Simulation summary

hexagonal pentaniobium trisilicide (P63/mcm, hexagonal), (10-11) face by r2SCAN+rVV10 → electron work function 4.0 eV
monoclinic Hf2ZrN (C2/c, monoclinic), (100) face by r2SCAN meta-GGA → electron work function 3.7 eV
Ti5Rh6Al (Immm), (110) surface by r2SCAN meta-GGA → electron work function 3.5 eV
orthorhombic HfVTc (Imma, orthorhombic), (103) face by r2SCAN meta-GGA → electron work function 3.9 eV
orthorhombic TiNbB3 (Cmcm, orthorhombic), (151) face by r2SCAN meta-GGA → electron work function 3.9 eV
CsCl-type RhIn (Pm-3m, cubic), (110) face by r2SCAN meta-GGA → electron work function 4.7 eV
trigonal YZr2N3 (P-3m1, trigonal), (01-12) face by DFT-LDA → electron work function 2.3 eV
tetragonal Zr2N (P42/mnm, tetragonal), (111) face by r2SCAN+rVV10 → electron work function 4.0 eV
tetragonal CaIrBe (P4/nmm, tetragonal), (001) face by r2SCAN+rVV10 → electron work function 2.7 eV
Fe5Co6Al (Immm), (101) surface by r2SCAN meta-GGA → electron work function 4.4 eV
Ba3Cu4Sb4 (C2/m), (60-1) surface by r2SCAN meta-GGA → electron work function 3.9 eV
orthorhombic Y2NiGaGe5 (Amm2, orthorhombic), (110) face, no spin by r2SCAN meta-GGA → electron work function 3.9 eV
orthorhombic V2Cr2C3 (Cmcm, orthorhombic), (131) face by r2SCAN meta-GGA → electron work function 4.2 eV
hexagonal YScAl (P63/mmc, hexagonal), (11-23) face by r2SCAN meta-GGA → electron work function 3.4 eV
La3Cu4Sn4 (Immm), (011) surface by r2SCAN meta-GGA → electron work function 3.6 eV
tetragonal Rh2HfAl (I4/mmm, tetragonal), (102) face by r2SCAN meta-GGA → electron work function 3.9 eV